Simulation summary

Compound  Symmetry  Functional  Computed smallest direct gap [eV]
monoclinic Ag₃AlGa₂O₆  C2/m  hybrid DFT (HSE06)  2.472